DFT results

We ran DFT-LDA on BaMg2 (10-10) (P6_3/mmc) (11.3 Å film) and found that its electronic DOS in a window of about ±0.2 eV centered on the Fermi energy is 0.882 states/eV per atom.
We ran BEEF-vdW on the (110) surface of Hf3ZrRh2 (P4/mmm) (9.2 Å film) and found that its electronic DOS in a window of about ±0.2 eV centered on the Fermi energy is 0.814 states/eV per atom.
We ran optPBE-vdW on AgGa2Rh2 (P4/mbm) and found that its electronic DOS in a window of about ±0.2 eV centered on the Fermi energy is 0.373 states/eV per atom.
When Au2ScSi (001) (Cmcm) (6.9 Å film) is calculated with DFT (PBEsol), the electronic DOS in a window of about ±0.2 eV centered on the Fermi energy is 0.611 states/eV per atom.
When Al8Au (100) (I4/mmm) (8.5 Å film) is calculated with WC (remark: doubtful), the electronic DOS in a window of about ±0.2 eV centered on the Fermi energy is 0.381 states/eV per atom.
When a nanosheet of CrS5SeTa2 (Cm) (2 layers) is calculated with HISS, the electronic DOS in a window of about ±0.2 eV centered on the Fermi energy is 0.214 states/eV per atom, the electron spin polarization in an energy window around E_F is -100 % and the highest spin moment of any atom is 2.821 μ_B.
When Al2AsSb (010) (R-3m) (5.7 Å film) is calculated with DFT (PBEsol), the electronic DOS in a window of about ±0.2 eV centered on the Fermi energy is 0.701 states/eV per atom.
We ran r2SCAN meta-GGA on MnRh2Zr (Fm-3m) and found that its electronic DOS in a window of about ±0.2 eV centered on the Fermi energy is 0.300 states/eV per atom, its ⟨v_F⟩ is 4.625 10⁵ m/s, its electron spin polarization in an energy window around E_F is 1.31 % and its highest spin moment of any atom is 4.067 μ_B.
We ran r2SCAN meta-GGA on a (010) surface slab of Nb3Ru (about 9 Å thick ({110} on the underlying cubic axes), with Mo for the outermost Nb) (remark: doubtful) and found that its electronic DOS in a window of about ±0.2 eV centered on the Fermi energy is 0.983 states/eV per atom.
We ran TASK on Ga5Mg (110) (C2/m) (11.0 Å film) (remark: doubtful) and found that its electronic DOS in a window of about ±0.2 eV centered on the Fermi energy is 0.306 states/eV per atom.
We ran DFT (PBEsol) on PTeU (100) (I4/mmm) (6.0 Å film) and found that its electronic DOS in a window of about ±0.2 eV centered on the Fermi energy is 2.145 states/eV per atom, its electron spin polarization in an energy window around E_F is 94.91 % and its highest spin moment of any atom is 1.855 μ_B.
When CCrMo2N2 (11-20) (P-6m2) (8.5 Å film) is calculated with r2SCAN+rVV10, the electronic DOS in a window of about ±0.2 eV centered on the Fermi energy is 0.459 states/eV per atom.
We ran HSE06 hybrid DFT on a (110) surface slab of LaPt (about 13 Å thick, with Sc for the outermost La) and found that its electronic DOS in a window of about ±0.2 eV centered on the Fermi energy is 0.466 states/eV per atom.
When a (110) surface slab of LiNi2Si (about 10 Å thick, with Cu for the outermost Li) is calculated with DFT (PBEsol), the electronic DOS in a window of about ±0.2 eV centered on the Fermi energy is 0.537 states/eV per atom.
When a (101) surface slab of SbSc2 (about 7 Å thick, with Cu for the outermost Sc) is calculated with r2SCAN meta-GGA, the electronic DOS in a window of about ±0.2 eV centered on the Fermi energy is 0.341 states/eV per atom.
We ran r2SCAN meta-GGA on a (100) surface slab of Co2FePt (about 7 Å thick, with Mn for the outermost Fe) and found that its electronic DOS in a window of about ±0.2 eV centered on the Fermi energy is 0.692 states/eV per atom, its electron spin polarization in an energy window around E_F is -66.73 % and its highest spin moment of any atom is 4.068 μ_B.
We ran HISS on InMnTi2 (110) (P4/mmm) (6.4 Å film) and found that its electronic DOS in a window of about ±0.2 eV centered on the Fermi energy is 0.394 states/eV per atom.
When the (110) surface of ScFeIrRh (F-43m) (4.4 Å film) is calculated with r2SCAN meta-GGA, the electronic DOS in a window of about ±0.2 eV centered on the Fermi energy is 0.619 states/eV per atom, the electron spin polarization in an energy window around E_F is -9.75 % and the highest spin moment of any atom is 3.354 μ_B.
When MoNbTi (11-20) (P3m1) (11.2 Å film) is calculated with HSE03+SOC, the electronic DOS in a window of about ±0.2 eV centered on the Fermi energy is 0.937 states/eV per atom.
When PtRu6 (11-20) (R-3m) (4.0 Å film) is calculated with r2SCAN+SOC (remark: doubtful), the electronic DOS in a window of about ±0.2 eV centered on the Fermi energy is 1.246 states/eV per atom.
We ran r2SCAN+SOC on Ga2LaSr (P2_1/m) and found that its electronic DOS in a window of about ±0.2 eV centered on the Fermi energy is 0.579 states/eV per atom.
When the (11-20) surface of NiCuSn2 (P-3m1) (8.0 Å film) is calculated with DFT-LDA, the electronic DOS in a window of about ±0.2 eV centered on the Fermi energy is 0.657 states/eV per atom.
We ran r2SCAN meta-GGA on the (001) surface of Ti2As (Pnma) (12.2 Å film) and found that its electronic DOS in a window of about ±0.2 eV centered on the Fermi energy is 0.866 states/eV per atom.
We ran HSE06 hybrid DFT on Ag4La5 (010) (C2/m) (6.0 Å film) and found that its electronic DOS in a window of about ±0.2 eV centered on the Fermi energy is 0.860 states/eV per atom.
When Mg2Pd3Sb (P-3m1) is calculated with r2SCAN meta-GGA, the electronic DOS in a window of about ±0.2 eV centered on the Fermi energy is 0.337 states/eV per atom.
When Ag3Zr4 (100) (I4/mmm) (8.4 Å film) is calculated with r2SCAN+SOC, the electronic DOS in a window of about ±0.2 eV centered on the Fermi energy is 0.995 states/eV per atom.
When AgFeY3 (P2_1/m) is calculated with vdW-DF2, the electronic DOS in a window of about ±0.2 eV centered on the Fermi energy is 1.181 states/eV per atom.
We ran HISS on Pt3Yb (111) (Pm-3m) (9.3 Å film) and found that its electronic DOS in a window of about ±0.2 eV centered on the Fermi energy is 0.867 states/eV per atom.
We ran r2SCAN meta-GGA on the (010) surface of Ti4MoBi (C2/m) (3.4 Å film) and found that its electronic DOS in a window of about ±0.2 eV centered on the Fermi energy is 1.554 states/eV per atom.
We ran HSE06 hybrid DFT on BiIn2Te (001) (Cmcm) (6.1 Å film) (remark: doubtful) and found that its electronic DOS in a window of about ±0.2 eV centered on the Fermi energy is 0.266 states/eV per atom.
We ran HSE06 hybrid DFT on the (001) surface of Ta3Mo (P21/m) (11.0 Å film) and found that its electronic DOS in a window of about ±0.2 eV centered on the Fermi energy is 0.723 states/eV per atom.
When the (001) surface of Ti2Ta2C3 (C2/m) (10.4 Å film) is calculated with rMS-RPBEl, the electronic DOS in a window of about ±0.2 eV centered on the Fermi energy is 0.471 states/eV per atom.